bilayer of GaSe-type Ga2SeTe (Se-Ga-Ga-Te from the bottom) on SnSe2 with its upper layer shifted 5/6 of the cell's long diagonal from AbC CaaC stacking, sites lettered bottom to top, anions in capitals, strained to a common lattice, AbC AbbA at 1/3 by r²SCAN+rVV10 (remark: not checked against measurements) -> energy relative to AbC AbbA stacking 54.09 meV per unit cell, distance from the top atomic plane of the lower layer to the bottom atomic plane of the upper layer 3.615 Å, potential step ΔV (upper minus lower vacuum) 400.2 mV
bilayer of GaSe-type GaInSe2 (Se-Ga-In-Se from the bottom) on SnSe2 in AbC CaaC stacking, stacking listed bottom to top, anions in uppercase, layers strained to a common in-plane lattice constant by r²SCAN+rVV10 (remark: not checked against measurements) -> energy relative to AbC AbbA stacking 81.46 meV per unit cell, distance from the top atomic plane of the lower layer to the bottom atomic plane of the upper layer 3.921 Å, potential step ΔV (upper minus lower vacuum) -245.4 mV
heterobilayer of parallel GaSe-type AlS stacked on HfS₂ in the AbC BccB configuration, stacking listed bottom to top, anions in uppercase, layers strained to a common in-plane lattice constant by optB86b-vdW (remark: not checked against measurements) -> energy relative to AbC AbbA stacking 13.73 meV per unit cell, distance from the top atomic plane of the lower layer to the bottom atomic plane of the upper layer 3.143 Å, potential step ΔV (upper minus lower vacuum) 27.3 mV, ω_shear (rigid layers) 14.5 cm-1, interlayer breathing mode of rigid layers 36.8 cm-1
bilayer of GaSe-type Ga2SSe (S-Ga-Ga-Se from the bottom) on SnS2 with its upper layer shifted 5/6 of the cell's long diagonal from AbC CaaC stacking, sites lettered bottom to top, anions in capitals, strained to a common lattice, AbC AbbA at 1/3 by r²SCAN+rVV10 (remark: not checked against measurements) -> energy relative to AbC AbbA stacking 44.39 meV per unit cell, distance from the top atomic plane of the lower layer to the bottom atomic plane of the upper layer 3.511 Å, potential step ΔV (upper minus lower vacuum) 236.3 mV